First-principles data

1. Pd2Au2Bi in P4/mbm, (100) surface plane, 14.5 Å film: LDA density of states N(E) averaged over approximately E_F ± 0.2 eV 0.455 states/eV per atom
2. MoRu2Si in P4/mmm: PBEsol density of states N(E) averaged over approximately E_F ± 0.2 eV 0.592 states/eV per atom, mean carrier speed at the Fermi energy 5.242 10⁵ m/s, isotropic shear modulus μ (Hill approximation) 147.6 GPa, Hill-averaged Young's modulus 380.0 GPa, elastic tensor component C11 529.4 GPa, elastic tensor component C12 134.0 GPa
3. Ti3B4 in Immm: r2SCAN+rVV10 density of states N(E) averaged over approximately E_F ± 0.2 eV 0.310 states/eV per atom
4. Ta7Cr6, (10-11) film, about 8 Å thick, with W for the outermost Cr: MS1 density of states N(E) averaged over approximately E_F ± 0.2 eV 1.059 states/eV per atom
5. ordered InP0.6As0.4 in R-3m: LDA density of states N(E) averaged over approximately E_F ± 0.2 eV 0.493 states/eV per atom
6. Cu2ZnAl2 in Pmmn: HSE06 density of states N(E) averaged over approximately E_F ± 0.2 eV 0.194 states/eV per atom
7. Ti2VMo2, (0001) film, about 14 Å thick (on the ordered crystal's own axes): LDA density of states N(E) averaged over approximately E_F ± 0.2 eV 1.241 states/eV per atom
8. Ta5Mn4Rh in P4/mmm, (110) surface plane, 8.5 Å film: r2SCAN density of states N(E) averaged over approximately E_F ± 0.2 eV 0.695 states/eV per atom
9. Ba3Ga2Ge2 in Immm, (010) surface plane, 5.0 Å film: WC density of states N(E) averaged over approximately E_F ± 0.2 eV 0.669 states/eV per atom
10. Cu5In in P-62m, (10-10) surface, 4.0 Å film: LDA density of states N(E) averaged over approximately E_F ± 0.2 eV 0.355 states/eV per atom
11. V4MoMn5 in P4/mmm: HISS density of states N(E) averaged over approximately E_F ± 0.2 eV 0.259 states/eV per atom
12. Mg2Ni3In in P6_3/mmc, (10-10) surface plane, 8.8 Å film: PBEsol density of states N(E) averaged over approximately E_F ± 0.2 eV 0.636 states/eV per atom